When SiF* on Si-terminated PtSi(011) (setting with b < a < c) is calculated with RPBE//rev-vdW-DF2 (remark: the same calculation in rev-vdW-DF2 missed its lab check), the formation energy (against HF(g), SiH4(g) and H2(g)) is -1.00 eV.
We ran RPBE on an interstitial H atom at the Ti(0001)/CoSi₂(111) coincidence interface with Si termination on the CoSi₂ side (one solute atom per 0.86 nm², matched at 7:12 surface cells, rotated by 10.9°, Ti strained by -2.2% and -2.2%) (remark: the same calculation in r2SCAN missed its lab check; an idealized interface, with no sites tried inside the Ti; the partner has distorted; the fracture surfaces are metastable; the interface was relaxed in a higher electronic state; the conductor would break within itself first) and found that its Rice-Wang change in the work of separation per solute atom (negative if embrittling) (solute on the Ti fracture surface) is -0.40 eV.
We ran PBEsol on Pca2₁ ZrO₂ ((111) film at -2% biaxial strain, uniform polarization reversal with the polar and spacer layers swapping roles) (remark: the same calculation in r2SCAN+rVV10 missed its lab check; real films switch at far lower fields) and found that its intrinsic coercive field from the path's steepest slope (forward) is 8.8 MV/cm and its intrinsic coercive field from the path's steepest slope (backward) is 8.8 MV/cm.
We ran RPBE on r2SCAN geometries on a single interstitial Ta atom in a-WSi₂ (relaxed from the largest voids, mean over sites) (remark: the same calculation in r2SCAN missed its lab check; a learned potential made the glass; single hops understate the barrier to diffusion) and found that its barrier of the easiest single hop is 1.42 eV and its solution energy at the easiest hop's saddle (against bulk Ta) is 0.97 eV.
We ran ωB97M-V//r2SCAN+rVV10 on AlCl₃ on alpha-cristobalite SiO₂(101) bearing 4.9 surface F per nm² (coverage 0.61 per nm², intact) (remark: not checked against measurements; counts from the monomer, though the vapour can be largely dimers) and found that its adsorption energy (negative if bound) is -0.73 eV.
When an In atom (neighbours O at 2.07, 2.10, 2.11, 2.21 and 2.41 Å; nearest metal Zn at 3.01 Å; 2.28 Å from the defect) at an O vacancy (charge +1; the missing O was bonded to 4 In; nearest metals In at 1.9 Å, In at 2.2 Å, In at 2.3 Å, In at 2.4 Å and Ga at 3.4 Å) in amorphous mixed oxide of indium, gallium and zinc in the atomic proportions 3:1:2 is calculated with r2SCAN (remark: not checked against measurements; a learned potential made the glass; it may ionize in a larger cell; this method's Ga and In couplings were 30 to 70% too small in two measured radicals; the isotropic part lacks core polarization), the isotropic ¹¹⁵In hyperfine coupling is 127 MHz, the principal ¹¹⁵In hyperfine value (smallest in size) is 121 MHz, the principal ¹¹⁵In hyperfine value (middle in size) is 122 MHz and the principal ¹¹⁵In hyperfine value (largest in size) is 137 MHz.
When the Fd-3m silicon host with antimony impurities at 3.12% occupancy of the Si site (1.5×10²¹ cm⁻³) (periodic array of neutral dopants, at the undoped r2SCAN lattice, no spin-orbit coupling) is calculated with HSE06 on r2SCAN geometries (remark: not checked against measurements), the dopant scattering potential for electrons (rms matrix element times cell volume, between states 1.15 Å⁻¹ apart and 0.13 eV from the band edge) is 37 eV Å³.
When a gain peak (mostly the antisymmetric deformation of CH3 bonded to N) in the infrared difference spectrum (after less before, reacting groups only, field normal to the surface, 20 cm-1 line width) of the step O-H* + Hf(NEtMe)4 → O-Hf(NEtMe)3* + HNEtMe on Si(100)-(2×1) with coadsorbed OH and H (one pair per dimer, all OH along one edge of the dimer row) (1.2 nm² cell) is calculated with r2SCAN+rVV10 (remark: not checked against measurements; this method's intensities are noisy on Si and Ge, and weak ones by twofold or more; the product may have lower forms), the infrared intensity gained (per cell, as that of one line of the same height) is 6.6 km/mol.
When antipolar orthorhombic (Pbca) Hf0.5Zr0.5O2 with Sc on 6.25% of the cation sites and compensating vacancies on 1.56% of the O sites (clamped to the polar phase's (001) plane at -2% biaxial strain, in its own lowest orientation, one quasi-random Hf15Zr15Sc2O63 cell) is calculated with r2SCAN+rVV10 (remark: not checked against measurements), the shortest edge of the pseudocubic cell is 4.939 Å, the middle edge of the pseudocubic cell is 5.136 Å and the longest edge of the pseudocubic cell is 5.244 Å.
When an O atom (bonded to 1 In and 2 Zn; 2.77 Å from the defect) at interstitial H (charge -1; as H on metal; nearest metals Zn at 1.8 Å, Zn at 2.0 Å, Ga at 2.0 Å, Ga at 2.8 Å and Zn at 3.1 Å) in a-InGaZnO₄ model prepared by cooling at 3 K/ps is calculated with r2SCAN (remark: not checked against measurements; a learned potential made the glass; usually not the lowest form at this charge; without the cell's charged background, about 0.2 eV higher per unit of positive charge; with the core hole its sign may differ), the initial-state O 1s binding-energy shift (relative to its element's mean in the defect-free film) is -0.41 eV and the initial-state O 1s binding-energy shift (relative to the same atom without the defect) is -0.14 eV.
When C2/m β-Ga₂O₃ as a free-standing (001) film of 6 cation layers (indexed on a 12.2 × 3.0 × 5.8 Å cell, 2×1 cell, with 2 NH3 taken up on each face per 37 Å² cell) is calculated with PBEsol on r2SCAN+rVV10 geometries (remark: not checked against measurements; sensitive to the arrangement of H), the magnitude of the difference between its faces' vacuum levels is 0.42 eV.
When Ca on Al's site in zinc-blende AlAs in F-43m is calculated with r2SCAN, the Bader charge of the Ca atom (defect charge +1) is 1.42 e and the Bader charge of the Ca atom (defect charge -1) is 1.39 e.
We ran ωB97M-V//r2SCAN+rVV10 on SiMe3Cl adsorbed on chlorinated monoclinic HfO2(-111), with 2.3 terminal Cl and 6.9 bridging Cl per nm² (coverage 0.76 per nm², intact) (remark: not checked against measurements) and found that its adsorption energy (negative if bound) is -0.48 eV.
When Si-Si bond cleavage in SiH₂(OH)-SiF₃ (a cluster model of silicon) by HF₂⁻ in aqueous solution (3 further explicit waters, etchant at 1 mol/L, an alternative to the lowest path found, associative path) is calculated with r2SCAN-D4/SMD//B3LYP-D4 (remark: this method missed its lab check), the Gibbs energy barrier at 25 °C (largest rise from the reactants or any minimum reached first) is 24.5 kJ/mol.
When an O vacancy near the interface of SiO2 on the polar faces of GaN (0.7 Å into the amorphous SiO2 from interface 1, the Ga face, (0001), of GaN against SiO2, at a site bonded to 2 Ga + 1 Si) is calculated with HSE06 (remark: one site in one model), the net spin moment (charge state 0) is 0.00 μB and the shortest distance across the vacancy, Si-Ga (charge state 0) is 2.47 Å.
When a pair made of a missing O atom and a missing O atom (V_O–V_O) in rocksalt MgO (charge +1, spin 1/2, about D2h symmetry, nucleus: Mg with 5 O at 2.05 to 2.10 Å, 3.09 Å from the atom with the most spin, mean of 4 alike) is calculated with HSE06, the quadrupole coupling eQVzz/h of ²⁵Mg is 4.64 MHz, the field-gradient asymmetry η is 0.01, the net spin on the atom (in its Voronoi cell) is 0.074 electrons, the net s spin on the atom (in its PAW sphere) is 0.003 electrons, the net p spin on the atom (in its PAW sphere) is 0.005 electrons and the net d spin on the atom (in its PAW sphere) is 0.002 electrons.